Computed values

SiC [Amm2] (+3% biaxial strain in the (001) plane) was studied in DFT-PBE, where its ΔE vs. the undeformed cell equals 22.13 meV atom⁻¹ and its mean biaxial stress (tension positive) equals 10.09 GPa.